DFT results

When interstitial Zn in α-quartz GeO2 (space group P3121) (in the lowest form on its migration path) is calculated with DFT-HSE06 (remark: a rival form or path lies close; not checked against measurements), the relaxation volume ΔV_rel of the +2 charge state, Fermi energy at the valence band edge is 6.4 Å³ and the ΔV_rel (q = +2, E_F = E_C) is 24.3 Å³.